First-principles data

| Formula | Space group | Case | Method | Remark | Result |
|---|---|---|---|---|---|
| hexagonal carborundum (SiC) | P6_3mc | N_i at the C-terminated core of the 30° Shockley partial of a basal-plane dislocation, 4H polytype, Burgers vector 1/3⟨1-100⟩, line along ⟨11-20⟩, glide plane (0001), core structure: glide set, with its core atoms paired along the line, one defect per 12.3 Å of line | HSE06 on r²SCAN geometries | the same calculation in r2SCAN missed its lab check in Si; the core shifts or is rebuilt, so it depends on the defects' spacing | dislocation binding energy for a Fermi level 0.46 eV above the valence band maximum, positive if attractive 3.50 eV; dislocation binding energy for a Fermi level 2.39 eV above the valence band maximum, positive if attractive 3.27 eV |
| cubic gallium monoarsenide (GaAs) | F-43m | O substituting for As at the Ga core of the full 60° dislocation, Burgers vector 1/2⟨110⟩, line along ⟨110⟩, glide plane (111), core structure: glide set, with a 5/7 ring and a single period, one defect per 16.0 Å of line | r2SCAN | this method missed its lab check in Si | Eb to the dislocation (q = 0, Eb > 0 attractive) 1.38 eV |